Compound & Functional & log10 of the forward rate constant in s⁻¹ at 200 °C & log10 of the forward rate constant in s⁻¹ at 300 °C & log10 of the forward rate constant in s⁻¹ at 400 °C & log10 of the reverse rate constant in s⁻¹ at 300 °C, per site at unit coverages \\
\hline
elementary step NiI₂* + * → NiI* + I* on Ni₂Al₃(101̄1) with Al termination & harmonic transition-state theory on RPBE//rev-vdW-DF2 & 12.0 & 12.0 & 12.1 & 10.7 \\